{"formula": "Si(110) with a monolayer of F (one on each outermost Si atom)", "case": "etch step (*Si)SiF3 + *Si-F → *Si-*Si + SiF4(g) (SiF4 leaving, with a neighbour's F; once the site has reacted with 2 F2), 1.25 nm² slab model", "xc": "HSE06-D3(BJ)//r²SCAN+rVV10", "remark": "r2SCAN+rVV10 missed its lab check on desorption; may include the relief of strain in an etched pit", "ΔE_rxn (to separated products) [eV]": -0.88, "E_des of the gaseous product [eV]": 0.27}
{"formula": "conversion of the SiHOC(CH3)(CHC(CH3)(O)) adsorbate to acetylacetonate and SiH adspecies at the Si-terminated (111) face of CoSi2", "case": "acac: acetylacetonate", "xc": "RPBE//rev-vdW-DF2", "remark": "not checked against measurements", "ΔE of reaction with adsorbates at infinite separation [eV]": -0.19}
{"formula": "Cl/Si0.5Ge0.5(100)-(2×1) (two Cl per dimer, one on each atom)", "case": "reaction Ge2H6 → GeH2(GeH3)* + H*, slab cell with a surface area of 1.22 nm²", "xc": "rev-vdW-DF2//r²SCAN+rVV10", "remark": "not checked against measurements; one random arrangement of the alloy", "adsorbed-product state energy with respect to the isolated reactants [eV]": 0.22}
{"formula": "HF* → F* + H* on F-precovered Mo(110) (7.1 F atoms/nm²)", "case": "lateral cell area: 1.12 nm²", "xc": "RPBE//rev-vdW-DF2", "remark": "not checked against measurements; the layer rearranges into a higher form than its reference, and a lower one may exist; an adsorbed state may be short-lived", "ΔE of reaction with adsorbates at infinite separation [eV]": -0.97}
{"formula": "bare Co(0001) surface", "case": "reaction Hf(NMe2)4 → Hf(NMe2)3* + NMe2* (Hf(NMe2)4 = tetrakis(dimethylamido)hafnium) at a full inhibitor layer of (dimethylamino)trimethylsilane (bound by SiMe3(NMe2) → SiC5H14N* + ½ H2; 2.0 per nm²), less one molecule per cell,, slab cell with a surface area of 1.47 nm²", "xc": "optB88-vdW//r²SCAN+rVV10", "remark": "not checked against measurements; the inhibitors move aside, over an unknown barrier", "adsorbed-product state energy with respect to the isolated reactants [eV]": -1.86}
{"formula": "bare W(110)", "case": "reaction HfCp2Me2 → Hf(C5H5)2Me* + Me* (HfCp2Me2 = bis(cyclopentadienyl)dimethylhafnium) at a full inhibitor layer of butanal (bound by butanal → C4H7O* + ½ H2; 4.0 per nm²), 1.48 nm² cell", "xc": "rev-vdW-DF2//r²SCAN+rVV10", "remark": "not checked against measurements; a product has no bond to the surface, and might desorb; other bonds change too; the inhibitors move aside, over an unknown barrier", "adsorbed-product state energy with respect to the isolated reactants [eV]": -1.55}
{"formula": "amorphous HfO2 with 6.7 OH per nm²", "case": "reaction O-[C3H9Si]* + Hf(MeCp)2Me(OMe) → O-Hf(MeCp)2(OMe)* + [C3H9Si]Me (Hf(MeCp)2Me(OMe) = methoxo(methyl)bis(methylcyclopentadienyl)hafnium) at a full inhibitor layer of (dimethylamino)trimethylsilane (bound by SiMe3(NMe2) + H* → SiC3H9* + C2H7N; 2.5 per nm²), 1.19 nm² cell", "xc": "rev-vdW-DF2//r²SCAN+rVV10", "remark": "not checked against measurements; one patch of a glass that a learned potential made", "adsorbed-product state energy with respect to the isolated reactants [eV]": -0.22, "E(separated products) − E(separated reactants) [eV]": -0.36}
{"formula": "the reaction AlF3* → AlF2* + F* on Ru(0001)", "xc": "optB88-vdW//rev-vdW-DF2", "remark": "this method puts whole depositions too far uphill", "ΔE of reaction with adsorbates at infinite separation [eV]": 0.93}
{"formula": "Cu2O(100) slab with 5.6 bridge-bonded OH per nm² (native Cu oxide model)", "case": "reaction [C2H3O2]* + MoCl5 → Cl* + [C2H3O2]MoCl4* at a full inhibitor layer of acetic acid (bound by AcOH + OH* → C2H3O2* + H2O; 5.6 per nm²), less one molecule per cell,, slab cell with a surface area of 1.43 nm²", "xc": "rev-vdW-DF2//r²SCAN+rVV10", "remark": "not checked against measurements; in the adsorbed product the ligand only bridges to the surface", "adsorbed-product state energy with respect to the isolated reactants [eV]": -0.99}
{"formula": "hydroxylated monoclinic ZrO2(-111), with 4.5 bridging OH per nm²", "case": "reaction Zr(NMe2)4 → Zr(NMe2)3* + NMe2* (Zr(NMe2)4 = tetrakis(dimethylamido)zirconium) at a full inhibitor layer of acetic acid (bound by AcOH + OH* → C2H3O2* + H2O; 4.5 per nm²), less one molecule per cell,, 1.33 nm² cell", "xc": "optB88-vdW//r²SCAN+rVV10", "remark": "not checked against measurements; in the adsorbed product the ligand only bridges to the surface", "adsorbed-product state energy with respect to the isolated reactants [eV]": -0.25}
{"formula": "cleavage of chlorine from surface-bound Al(C2H5)3Cl, with Al(C2H5)3 and Cl both staying adsorbed, on θ-CuAl2(001) terminated by aluminum", "xc": "RPBE//rev-vdW-DF2", "remark": "this method puts whole depositions too far uphill", "ΔE of reaction with adsorbates at infinite separation [eV]": 0.06}
{"formula": "a-Ta2O5 (4.7 OH/nm²)", "case": "reaction Hf(OtBu)4 → Hf(OtBu)3* + OtBu* (Hf(OtBu)4 = tetrakis(tert-butoxo)hafnium), slab cell with a surface area of 1.27 nm²", "xc": "HSE06-D3(BJ)//r²SCAN+rVV10", "remark": "not checked against measurements; one patch of a glass that a learned potential made; the slab has a lower form", "adsorbed-product state energy with respect to the isolated reactants [eV]": -2.15}
{"formula": "clean TiN(100)", "case": "reaction [C2H5O]* + Hf(NMe2)4 → NMe2* + [C2H5O]Hf(NMe2)3 (Hf(NMe2)4 = tetrakis(dimethylamido)hafnium) at a full inhibitor layer of ethanol (bound by EtOH → C2H5O* + ½ H2; 6.7 per nm²), less one molecule per cell,, slab cell with a surface area of 1.78 nm²", "xc": "r²SCAN+rVV10", "remark": "not checked against measurements; other bonds change too", "adsorbed-product state energy with respect to the isolated reactants [eV]": -0.29, "E(separated products) − E(separated reactants) [eV]": 0.29}
{"formula": "H abstraction from adsorbed 1,3-CHD by the Ir(211) surface to form cyclo[CH2CHCHCHCHCH]* and H*", "case": "chd: 1,3-cyclohexadiene", "xc": "rev-vdW-DF2", "remark": "not checked against measurements", "ΔE of reaction with adsorbates at infinite separation [eV]": -0.51}
{"formula": "MoOBr2(ads) → MoBr2(ads) + O(ads) on Si-terminated tetragonal MoSi2(112)", "xc": "rev-vdW-DF2", "remark": "this method puts whole depositions too far uphill", "ΔE of reaction with adsorbates at infinite separation [eV]": -0.62}
{"formula": "loss of one Cl atom from adsorbed AlH(CH3)2Cl to the surface, forming AlH(CH3)2* and Cl*, on Al-terminated Al3Ti(110)", "xc": "RPBE//rev-vdW-DF2", "remark": "this method puts whole depositions too far uphill", "ΔE of reaction with adsorbates at infinite separation [eV]": -0.06}
{"formula": "a-SiO2 (4.1 OH/nm²)", "case": "reaction O-H* + AlMe2(OiPr) → O-AlMe2* + iPrOH (AlMe2(OiPr) = isopropoxodimethylaluminium) at a full inhibitor layer of bis(dimethylamino)dimethylsilane (bound by SiMe2(NMe2)2 + H* → SiC4H12N* + C2H7N; 2.1 per nm²), slab cell with a surface area of 1.45 nm²", "xc": "optB88-vdW//r²SCAN+rVV10", "remark": "not checked against measurements; one patch of a glass that a learned potential made; the slab has a lower form", "adsorbed-product state energy with respect to the isolated reactants [eV]": -1.34, "E(separated products) − E(separated reactants) [eV]": -0.33}
{"formula": "bare C54-TiSi2(001)", "case": "reaction Hf(OtBu)4 → C16H35HfO4* + H* (by C-H scission; Hf(OtBu)4 = tetrakis(tert-butoxo)hafnium), 1.57 nm² cell", "xc": "rev-vdW-DF2//r²SCAN+rVV10", "remark": "not checked against measurements; the slab has a lower form", "adsorbed-product state energy with respect to the isolated reactants [eV]": -2.51}
{"formula": "elementary step Al(C2H5)2F* → Al(C2H5)2* + F* at the Al/Ni-terminated (110) surface of NiAl", "xc": "r²SCAN+rVV10//rev-vdW-DF2", "remark": "this method puts whole depositions too far uphill", "ΔE of reaction with adsorbates at infinite separation [eV]": 0.63}
{"formula": "bare Cu(111) surface", "case": "reaction Hf(OtBu)4 → C16H35HfO4* + H* (by C-H scission; Hf(OtBu)4 = tetrakis(tert-butoxo)hafnium) at a full inhibitor layer of pyridine (bound by pyridine → C5H4N* + ½ H2; 4.7 per nm²), slab cell with a surface area of 1.48 nm²", "xc": "optB88-vdW//r²SCAN+rVV10", "remark": "not checked against measurements; the inhibitors move aside, over an unknown barrier", "adsorbed-product state energy with respect to the isolated reactants [eV]": 1.88}
{"formula": "bond-breaking step CCHCHCO* → CCHCHC* + O* on oxygen-precovered rhodium (111), 6.0 O nm⁻²", "case": "lateral cell area: 1.01 nm²", "xc": "optB88-vdW//rev-vdW-DF2", "remark": "not checked against measurements; the layer rearranges into a higher form than its reference, and a lower one may exist", "ΔE of reaction with adsorbates at infinite separation [eV]": 0.67}
{"formula": "clean silicon (001) 2×1 surface under an equibiaxial in-plane strain of +1.5%", "case": "reaction Ga (second layer) + Si (top layer) → Ga (top layer) + Si (second layer) (direct exchange between the top two layers; the two bonded atoms swap places directly, with no adatom or vacancy to help), lateral cell area of 2.44 nm²", "xc": "r²SCAN+rVV10", "remark": "not checked against measurements; a bare dimer is flat rather than buckled in some state; on this stretched face a flat dimer may be lower", "reaction energy ΔE [eV]": -0.46, "reaction energy into the product at the optimal site identified [eV]": -0.58}
{"formula": "reaction Zr(Cp)* + H* → Zr* + CpH* on Si-terminated ZrSi2(021) (axes c < a < b)", "xc": "optB88-vdW//rev-vdW-DF2", "remark": "this method puts whole depositions too far uphill", "ΔE of reaction with adsorbates at infinite separation [eV]": 1.96}
{"formula": "surface step HI* + O* → OH* + I* over Si-terminated NbSi2(10-12)", "xc": "rev-vdW-DF2", "remark": "not checked against measurements; the surface itself rearranges", "ΔE of reaction with adsorbates at infinite separation [eV]": -1.11}